## clean GaP(110), reaction H2S(g) → SH* + H* (dissociative adsorption; SH goes to the Ga atom and H to the P atom) at two bonded surface atoms (bare Ga and bare P), 1.25 nm² cell
HSE06-D3(BJ)//r²SCAN+rVV10 results
remark: its k-points omit Γ, so the gap may be too wide
calculated initial band gap Eg of the thin slab with its surface states: 2.34 eV
highest occupied orbital energy E_HOMO of the unreacted slab (vacuum level at zero): -6.03 eV
lowest unoccupied eigenvalue of the slab prior to the step (E_vac = 0): -3.69 eV
calculated HOMO–LUMO gap of the thin slab at the TS (including surface states): 2.40 eV
calculated thin-slab band gap including surface states with the products adsorbed: 2.37 eV

## α-cristobalite SiO2(101) with 4.9 single silanols per nm², reaction O-H* + Al(OiPr)3 → O-Al(OiPr)2* + iPrOH (first ligand exchange), 1.63 nm² cell
HSE06-D3(BJ)//r²SCAN+rVV10 results
calculated initial band gap Eg of the thin slab with its surface states: 7.75 eV
highest occupied orbital energy E_HOMO of the unreacted slab (vacuum level at zero): -9.19 eV
lowest unoccupied eigenvalue of the slab prior to the step (E_vac = 0): -1.44 eV
calculated HOMO–LUMO gap of the thin slab at the TS (including surface states): 6.24 eV
calculated thin-slab band gap with surface states for the product surface after any gaseous product has desorbed: 6.37 eV
highest occupied level of the slab relative to the vacuum level after the reaction and removal of any gaseous product: -7.49 eV

## (111) surface of germanium with every outermost atom terminated by a single hydrogen atom, etch step (*Ge)3GeH + H(g) → (*Ge)2GeH2 + *Ge• (H• breaking the Ge-Ge back bond), cell area 1.25 nm²
HSE06-D3(BJ)//r²SCAN+rVV10 results
remark: its k-points omit Γ, so the gap may be too wide
calculated energy gap Eg of the thin slab with its surface states prior to the reaction: 1.82 eV
slab valence band maximum (VBM) including surface states, relative to vacuum, before reaction: -4.86 eV
vacuum-referenced lowest unoccupied eigenvalue of the slab prior to the step: -3.04 eV
calculated band gap of the thin slab with adsorbed products, including surface states: 0.76 eV

## clean AlN(11-20), neutral Sc atom on Al's site, 1.07 nm² cell
HSE06-D3(BJ)//r²SCAN+rVV10 results
remark: its k-points omit Γ, so the gap may be too wide
calculated gap of the thin slab with its surface states (with Sc in the third atomic layer): 4.75 eV
highest occupied level of the slab (with Sc in the third atomic layer, relative to vacuum): -6.53 eV
lowest unoccupied level of the slab (with Sc in the third atomic layer, relative to vacuum): -1.79 eV
calculated gap of the thin slab with its surface states (with Sc in the fourth atomic layer): 4.76 eV
highest occupied level of the slab (with Sc in the fourth atomic layer, relative to vacuum): -6.60 eV
lowest unoccupied level of the slab (with Sc in the fourth atomic layer, relative to vacuum): -1.84 eV

## amorphous InGaZnO4 with 6.9 OH per nm², reaction O-H* + Zr(NEtMe)4 → O-Zr(NEtMe)3* + HNEtMe (first ligand exchange), 1.16 nm² cell
HSE06-D3(BJ)//r²SCAN+rVV10 results
remark: one patch of a glass that a learned potential made; the path is probably at a poor site
calculated thin-slab band gap with surface states for the product surface after any gaseous product has desorbed: 1.37 eV
highest occupied level of the slab relative to the vacuum level after the reaction and removal of any gaseous product: -5.08 eV
energy of the slab's lowest unoccupied state relative to the vacuum level after reaction and removal of any gas-phase product: -3.71 eV

## otherwise clean Si(001)-2×1, with its top layer of Ge, reaction CH2CH(CH3)2* → H* + CH2C(CH3)2(g) (β-hydride elimination; the group's β H atom goes to a surface Ge atom that is two bonds from its site) at the two atoms of one dimer (Ge-CH2CH(CH3)2 and Ge-H), 2.36 nm² cell
r²SCAN+rVV10 results
remark: a state with two lone dangling bonds may have a lower, spin-polarized form; its k-points omit Γ, so the gap may be too wide
calculated thin-slab band gap with surface states for the product surface after any gaseous product has desorbed: 0.83 eV

## α-Al2O3(0001) bearing 15.3 bridging OH per nm² (hydroxylated), reaction O-H* + GeF4 → O-GeF3* + HF (first ligand exchange), cell area 1.37 nm²
HSE06-D3(BJ)//r²SCAN+rVV10 results
calculated initial band gap Eg of the thin slab with its surface states: 5.66 eV
highest occupied orbital energy E_HOMO of the unreacted slab (vacuum level at zero): -6.32 eV
lowest unoccupied eigenvalue of the slab prior to the step (E_vac = 0): -0.67 eV
calculated thin-slab band gap with surface states for the product surface after any gaseous product has desorbed: 5.65 eV
highest occupied level of the slab relative to the vacuum level after the reaction and removal of any gaseous product: -7.20 eV
energy of the slab's lowest unoccupied state relative to the vacuum level after reaction and removal of any gas-phase product: -1.55 eV

## bare GaN(10-10), reaction InMe3 → InMe2* + Me* (dissociative adsorption), cell area 0.99 nm²
r²SCAN+rVV10 results
calculated initial band gap Eg of the thin slab with its surface states: 1.91 eV
calculated thin-slab band gap including surface states with the products adsorbed: 1.95 eV

## adsorbate-free wurtzite-type ZnO(10-10), etch step *OH + *OH → *O + H2O(g) (H2O forming from OH and a neighbouring OH; once the site has reacted with 2 HBr), cell area 1.34 nm²
HSE06-D3(BJ)//r²SCAN+rVV10 results
remark: the initial surface may have a lower form
calculated energy gap Eg of the thin slab with its surface states prior to the reaction: 2.54 eV
slab valence band maximum (VBM) including surface states, relative to vacuum, before reaction: -6.94 eV
vacuum-referenced lowest unoccupied eigenvalue of the slab prior to the step: -4.40 eV

## amorphous Si3N4 with 4.3 NH2 and 4.3 NH per nm², etch step (*N)2(*NH)Si(OH) + H2O(g) + H2O(g) → (*N)2Si(OH)2···*NH2 + H2O(g) (H2O adding across the Si-N back bond (to *NH), with a second H2O as the proton's relay), at the Si that starts bonded to O at 1.64, N at 1.71, N at 1.79 and N at 1.86 Å, 1.16 nm² cell
HSE06-D3(BJ)//r²SCAN+rVV10 results
remark: one patch of a glass that a learned potential made; one site of one small amorphous model; other bonds change too; the surface is metastable, as it has a lower form
calculated HOMO–LUMO gap of the thin slab at the transition state, including surface states: 4.66 eV

## hydroxylated monoclinic-phase ZrO2(001) at 7.5 bridging OH per nm², reaction O-Ta(NMe2)4* + H2O → O-Ta(NMe2)3(OH)* + HNMe2 (co-reactant's ligand exchange; following O-H* + Ta(NMe2)5 → O-Ta(NMe2)4* + HNMe2; the grafted Ta is bonded to two O of the surface), cell area 1.07 nm²
r²SCAN+rVV10 results
calculated initial band gap Eg of the thin slab with its surface states: 2.65 eV